First-principles data

- CuO4W (P-1): DFT-r2SCAN effective electron mass along a direction 28° from [010] 2.2 m_e, m_e* at 26° from a 19 m_e, m_e* (20° from c*) 33 m_e
- ordered Rb0.5K0.5SbO2 (C2): DFT-r2SCAN m_e* along b 0.62 m_e, m_e* at 6° from a 0.72 m_e, m_e* (6° from c*) 1.3 m_e
- As2CuK5 (P6_3/mmc): r2SCAN+rVV10 in-plane (ab) electron effective mass 0.31 m_e, effective mass of electrons along the crystallographic c axis 0.20 m_e
- C18H15NO2 (P-1): r2SCAN+rVV10 effective mass of electrons (8° from the normal to the a–c plane) 5.2 m_e, electron effective mass at 11° from [101] 9.4 m_e, electron effective mass at 13° from [10−1] 20 m_e
- Cl8Li2SrZr (P-1): r2SCAN+rVV10 effective mass of electrons along the crystallographic c axis 1.6 m_e, effective mass of electrons (14° from the normal to the a–c plane) 4.3 m_e
- RbThReN4 (P21/m): DFT-r2SCAN electron effective mass at 19° from [10−1] 1.1 m_e, m_e* along b 1.1 m_e, electron effective mass at 5° from [101] 3.6 m_e
- NaNiAsO4 (R-3): r2SCAN+U in-plane (ab) electron effective mass 0.42 m_e, effective mass of electrons along the crystallographic c axis 0.55 m_e
- Al2Ba3Bi4 (C2/c): r2SCAN+rVV10 effective mass of electrons along the crystallographic c axis 0.28 m_e, m_e* along b 0.35 m_e, electron effective mass m* parallel to the reciprocal axis a* 2.5 m_e
- Tl2MnI2Br2 (C2/m): r2SCAN+U+rVV10 m_e* along b 0.58 m_e, m_e* (19° from c*) 0.66 m_e, m_e* at 19° from a 1.0 m_e
- C14H12N2O (P-1): r2SCAN+rVV10 electron effective mass at 11° from [10−1] 3.6 m_e, electron effective mass at 11° from [101] 4.6 m_e, effective mass of electrons (9° from the normal to the a–c plane) 19 m_e
- C20H26FNO2 (P1): r2SCAN+rVV10 electron effective mass at 3° from [101] 4.1 m_e, effective mass of electrons (4° from the normal to the a–c plane) 36 m_e
- MgNb4O10 (P1): DFT-r2SCAN m_e* (33° from c*) 0.73 m_e, effective mass of electrons (39° from the normal to the a–c plane) 1.0 m_e, m_e* at 43° from a 7.5 m_e
- ordered CeOI0.5Br0.5 (P4mm): r2SCAN+U in-plane (ab) electron effective mass 1.9 m_e
- MnS3TlV (Cmcm): DFT-r2SCAN effective mass of electrons along the crystallographic c axis 0.64 m_e, electron effective mass along a 1.5 m_e, m_e* along b 19 m_e
- ordered Rb0.6Na0.4I0.6Cl0.4 (I4/mmm): r2SCAN+rVV10 in-plane (ab) electron effective mass 0.38 m_e, effective mass of electrons along the crystallographic c axis 0.37 m_e
- InS6Sr5 (C2/m): r2SCAN+rVV10 electron effective mass at 8° from [101] 6.1 m_e, m_e* along b 8.3 m_e, electron effective mass at 8° from [10−1] 8.5 m_e
- Cs3LaSm2Te6 (C2/m): r2SCAN+rVV10 m_e* along b 0.45 m_e, electron effective mass along a 0.45 m_e, conduction-band effective mass normal to the (001) plane 0.63 m_e
- FrTl(SeO4)2 (R-3): DFT-r2SCAN in-plane (ab) electron effective mass 0.60 m_e, effective mass of electrons along the crystallographic c axis 1.1 m_e
- Ag2Br8Mn3 (R-3m): r2SCAN+U+rVV10 in-plane (ab) electron effective mass 0.31 m_e, effective mass of electrons along the crystallographic c axis 0.30 m_e
- MnNa2SSe2 (C2/m): DFT-r2SCAN electron effective mass at 10° from [10−1] 1.3 m_e, electron effective mass at 14° from [101] 2.4 m_e, m_e* along b 3.4 m_e
- C8H17N3O4 (P2_1): r2SCAN+rVV10 m_e* along b 3.1 m_e, m_e* at 8° from a 22 m_e
- AuBr6Rb3 (Immm): r2SCAN+rVV10 m_e* along b 0.77 m_e, electron effective mass along a 1.6 m_e, effective mass of electrons along the crystallographic c axis 20 m_e
- (N2H6)Br2·2H2O (P21/c): r2SCAN+rVV10 electron effective mass at 6° from [10−1] 1.4 m_e, m_e* perpendicular to that axis 0.41 m_e
- K3MoO8Sc3 (C2/m): r2SCAN+U m_e* along b 1.2 m_e, effective mass of electrons along the crystallographic c axis 12 m_e